B2 lead(II) sulfide, at 6 gigapascals
functional: DFT-r2SCAN
cell length a: 3.538 Å
theoretical density: 8.974 g cm⁻³
mean NN distance: 3.064 Å
smallest first-neighbour distance of sulfur: 3.064 Å
d_max from S to its first coordination shell: 3.064 Å
(V − V_0)/V_0: -7.942 %
experiment: PbS (cubic, Fm-3m) at ambient pressure: density = 7500 kg/m³ (299 K)

Ga6Co5Fe [Immm, no. 71]
functional: DFT-r2SCAN
cell length a: 4.021 Å
b lattice parameter: 5.698 Å
lattice constant c: 12.06 Å
theoretical density: 9.239 g cm⁻³
mean NN distance: 2.456 Å

cobalt digermanide (CoGe2) [Cmce, no. 64], biaxial ε_∥ = +1.5%, (100) plane
functional: DFT-r2SCAN
cell length a: 10.67 Å
b lattice parameter: 5.683 Å
lattice constant c: 5.686 Å
theoretical density: 7.864 g cm⁻³
mean NN distance: 2.463 Å
smallest first-neighbour distance of cobalt: 2.454 Å
experiment: unstrained CoGe2 (face-centered orthorhombic): density = 7.5 g/cm³

CuCo2Sc4 [R-3m, no. 166]
functional: DFT-r2SCAN
cell length a: 4.438 Å
lattice constant c: 21.33 Å
theoretical density: 4.946 g cm⁻³
mean NN distance: 2.669 Å